Formula & Symmetry & System & Theory & Remark & Result \\
\hline
ferroelectric orthorhombic hafnium oxide & - & O vacancy complexed with O-site F, charge 0, spin 1/2, on the O site with 3 Hf at a mean 2.10 Å and the O site with 4 Hf at a mean 2.18 Å, about C1 symmetry, nucleus: F with 3 Hf at 2.13 to 2.33 Å, part of the defect, 2.33 Å from the atom with the most spin & HSE06 & the electron may be partly the host's own & spin-up minus spin-down electron count in the atom's Voronoi cell 0.054 electrons; PAW-sphere s spin population of the atom 0.001 electrons; net p-electron spin within the atom's projector augmented-wave sphere 0.008 electrons \\
3C-silicon carbide & F4̄3m & Si-site Mn, 3C polytype, charge 0, spin 3/2, about Cs symmetry, nucleus: Si with 4 C at 1.88 to 1.89 Å, 3.09 Å from the atom with the most spin, mean of 2 alike, the higher in isotropic coupling's size of 2 such & r2SCAN on HSE06 geometries & - & spin-up minus spin-down electron count in the atom's Voronoi cell 0.014 electrons \\